DFT results

Q: What does rev-vdW-DF2 give for Mo_3 cluster on hydroxylated α-Al2O3(0001) with 15.3 bridging OH groups per nm² (most stable cluster geometry obtained, surface reaction not included) (remark: the same calculation in r2SCAN+rVV10 missed its lab check; rests on an intact structure that is metastable against reacting with the surface)?
A: The energy gain per atom on clustering of isolated adatoms (positive if clustering is favourable) is 2.53 eV and the adatom detachment energy (one atom, final state an isolated adatom) is 2.92 eV.

Task: estimate the r2SCAN+rVV10 result for Pd_2 on single-layer MoS2 (most stable cluster geometry obtained, surface reaction not included) (remark: this method missed its lab check).
Answer: energy gain per atom on clustering of isolated adatoms (positive if clustering is favourable) 0.07 eV, adatom detachment energy (one atom, final state an isolated adatom) 0.13 eV and mean adsorption energy per atom relative to free atoms (positive = exothermic) 2.71 eV

Q: What does RPBE give for W_5/O-TiN(111) (full O layer on the next N sites) (most stable cluster geometry obtained, surface reaction not included) (remark: the same calculation in r2SCAN+rVV10 missed its lab check; an idealized termination)?
A: The energy gain per atom on clustering of isolated adatoms (positive if clustering is favourable) is 1.28 eV, the adatom detachment energy (one atom, final state an isolated adatom) is 2.39 eV, the per-atom energy with the bulk metal as zero is 2.85 eV and the mean adsorption energy per atom relative to free atoms (positive = exothermic) is 4.81 eV.

Q: What does rev-vdW-DF2 give for an Ag cluster of 6 atoms on the Si(111) surface, each top Si site bearing a single CH3 (most stable cluster geometry obtained, surface reaction not included) (remark: the same calculation in r2SCAN+rVV10 missed its lab check)?
A: The energy gain per atom on clustering of isolated adatoms (positive if clustering is favourable) is 1.40 eV, the per-atom energy with the bulk metal as zero is 1.21 eV, the mean adsorption energy per atom relative to free atoms (positive = exothermic) is 1.56 eV, the fragmentation energy, N → 4 + 2 atoms, both fragments adsorbed is 2.04 eV and the fragmentation energy, N → 3 + 3 atoms, both fragments adsorbed is 3.12 eV.

Q: What does r2SCAN+rVV10 give for a 6-atom Ni cluster on Ru(0001) (lowest form found, unreacted with the surface) (remark: this method missed its lab check)?
A: The energy gain per atom on clustering of isolated adatoms (positive if clustering is favourable) is 0.43 eV, the per-atom energy with the bulk metal as zero is 0.37 eV, the mean adsorption energy per atom relative to free atoms (positive = exothermic) is 4.48 eV, the fragmentation energy, N → 4 + 2 atoms, both fragments adsorbed is 1.22 eV and the fragmentation energy, N → 3 + 3 atoms, both fragments adsorbed is 1.07 eV.

Task: estimate the DFT (PBEsol) result for Ti_6 on α-cristobalite SiO2(101) with 4.9 F/nm² (most stable cluster geometry obtained, surface reaction not included) (remark: the same calculation in r2SCAN+rVV10 missed its lab check; an atom lies within the surface; rests on an intact structure that is metastable against reacting with the surface).
Answer: energy gain per atom on clustering of isolated adatoms (positive if clustering is favourable) 3.58 eV, adatom detachment energy (one atom, final state an isolated adatom) 4.77 eV, per-atom energy with the bulk metal as zero 2.01 eV, mean adsorption energy per atom relative to free atoms (positive = exothermic) 3.82 eV, fragmentation energy, N → 4 + 2 atoms, both fragments adsorbed 3.75 eV and fragmentation energy, N → 3 + 3 atoms, both fragments adsorbed 4.78 eV